1. isolated neutral Ni–Sb diatomic system, lowest electronic state found, relative to the separated-atom limit: scalar-relativistic PBE0 (remark: not checked against measurements) interaction energy at a separation of 1.3 Å 38.19 eV, interaction energy at a separation of 1.4 Å 23.78 eV, interaction energy at a separation of 1.5 Å 14.58 eV, interaction energy at a separation of 1.6 Å 8.486 eV, interaction energy at a separation of 1.8 Å 2.033 eV, interaction energy at a separation of 2 Å -0.801 eV
2. isolated neutral Cu–Y diatomic system, lowest electronic state found, relative to the separated-atom limit: scalar-relativistic MP2 (remark: not checked against measurements; less sure, as one determinant describes the pair poorly) interaction energy at a separation of 1.5 Å 10.67 eV, interaction energy at a separation of 1.6 Å 6.451 eV